First-principles data

SrIn2O4 (Pnma), (101) surface | r²SCAN+rVV10 | surface energy per unit area 1.60 J m-2
Hf2ZrCo9(01-12) surface (#166) | r2SCAN meta-GGA | surface energy per unit area 2.36 J m-2